Computed values

Mg4IrNiIn2 (P-6m2) (on the lattice of Mg4IrPtIn2) was studied in DFT (PBEsol), where its calculated band gap E<sub>g</sub> equals 0.00 eV. KScS2 (C2) (on the lattice of KAlS2) was studied in HSE06 hybrid DFT, where its calculated band gap E<sub>g</sub> equals 3.21 eV. Zr2Ir2Cu (C2/c) (on the lattice of Zr2Co2Cu) was studied in HISS, where its calculated band gap E<sub>g</sub> equals 0.00 eV. Within DFT (PBEsol), ZrAuAl (Imma, #74) is found to have a calculated band gap E<sub>g</sub> of 0.00 eV.